Computed values

Compound, Space group, System, Functional, Remark, Result, expt.
RbBaBr3, Pmmn, "(100) surface, 9.8 Å film", r2SCAN+rVV10, -, E_vac − E_VBM 6.16 eV, -
Mg2Y, I41/amd, "Lu_Y defect, 1 in 8", DFT (r2SCAN), -, unit-cell parameter a 4.773 Å; cell length c 27.47 Å; average of the 12 shortest interatomic distances from the doping site 3.323 Å; per-atom volume change ΔV/V0 -0.680 %, -
Mg2Y3Sc, P4/mmm, -, DFT-LDA, -, DOS within ~0.4 eV of EF 1.405 states/eV per atom, -
Ag3AuO6, P1, -, DFT-LDA, doubtful: it includes the strain energy of another functional's geometry, formation enthalpy -0.23 eV atom⁻¹, -
Mg6SnO8, Fm-3m, -, DFT (PBEsol), -, G_Hill 94.89 GPa; VRH Young's modulus 230.1 GPa; single-crystal elastic constant C11 229.2 GPa; single-crystal elastic constant C12 85.62 GPa, -
Co2NiAg, P4/mmm, "Fe_Ni defect, 1 in 8", MACE-MPA-0 (machine-learned potential), -, substitution energy 0.01 eV, -
Pd4Cu3In2, C2/m, "(0 0 1) face, 15.9 Å film", r2SCAN+SOC, doubtful: it includes the strain energy of another functional's geometry, surface energy γ 1.48 J/m², -
Ti2VMo5, I4/mmm, "Nb_V defect, 1 in 4", hybrid DFT (HSE06), -, substitution energy -0.13 eV, -
InGa5N4As2, Cm, -, hybrid DFT (HSE06), -, DOS within ~0.4 eV of EF 0.034 states/eV per atom, -
BePbZn6S8, Cm, "Be_Zn^{×} defect (site 1 of 6), 32-atom cell, from the pure elements", DFT (r2SCAN), -, formation enthalpy -0.01 eV, -
RbBrCl2, R-3m, "Br_Cl^{×} defect, 48-atom cell, from the pure elements", DFT (PBEsol), -, formation enthalpy 0.19 eV, -
TiMnRhCo, F-43m, "(1 1 0) face, 6.3 Å film", DFT (r2SCAN), doubtful, net spin moment 1.18 μB/atom, -
BaCdO2, Pnma, -, hybrid DFT (HSE06), -, formation enthalpy -1.89 eV atom⁻¹, -
SeS3, P1, -, RPA@r2SCAN, doubtful: it includes the strain energy of another functional's geometry, ΔE_mix vs. C2/c Se and C2/c S 6.901 meV per atom, -
vanadium dioxide(R), -, "(1 1 0) face, 12.8 Å film", DFT (r2SCAN), -, vacuum work function 5.74 eV, VO2 (P21/c): work function 4.81 eV
Zr3RhGa5, P31m, "neutral Ga vacancy (9-fold site), 27-atom cell", hybrid DFT (HSE06), -, DOS within ~0.4 eV of EF 0.293 states/eV per atom, -